First-principles data

With r2SCAN+rVV10, we obtain for rhombohedral Bi2CrSbS6 (R-3m, No. 166) (remark: the magnetic order is undecided) a net magnetic moment of 0.3 μB/atom.